When the complex formed by a substitutional La impurity at the Hf site and a substitutional Ga impurity at the Hf site in ordered Hf0.5Zr0.5O2 in Pc, No. 7 (polar orthorhombic phase, Hf and Zr in alternate (001) planes, charge -1, spin 1/2, about C1 symmetry, nucleus: Zr with 7 O at 2.05 to 2.24 Å, 2.24 Å from the atom with the most spin) is calculated with DD-PBE0 on HSE06 geometries (remark: this charge is never the stable one), the ⁹¹Zr nuclear quadrupole coupling constant (NQCC) is -18.4 MHz and the Voronoi atomic spin population ρ is -0.014 electrons. We ran DD-PBE0 on HSE06 geometries on a substitutional W impurity at the Zr site in monoclinic ZrO2 (charge +1, spin 1/2, about C1 symmetry, nucleus: Zr with 7 O at 2.04 to 2.27 Å, 3.33 Å from the atom with the most spin) (remark: not checked against measurements) and found that its ⁹¹Zr nuclear quadrupole coupling constant (NQCC) is -25.0 MHz.